Simulation summary

HSE06 gives orthorhombic niobium tetraiodide [Cmc21, no. 36] a calculated band gap of 1.05 eV.